DFT results

Q: What does TASK give for interstitial C near the interface of SiO2 on 4H-SiC(1-100) (0.9 Å into the 4H-SiC from interface 1, bonded to 3 C at charge +2, bonded to 3 C + 1 Si at charge -4) (remark: one site in one model; includes a wider rearrangement of the stack; the defect moves or rebonds away from this site; the same calculation in HSE06 missed its lab check)?
A: The E_t − E_v (+2/+1), 4H-SiC is 0.20 eV and the E_t − E_v (+1/0), 4H-SiC is 1.55 eV.